Simulation summary

Within HSE06@PBE, a (110)-oriented surface of rubidium selenide (Rb2Se3) [Cmc2_1] (18.7 Å film) is found to have an electron affinity of 2.9 eV.